Formula  Symmetry  Functional  Mean distance from the Ge site to its 6 nearest neighbours [Å]
MgZnGeO4  Cm  DFT (r2SCAN)  1.932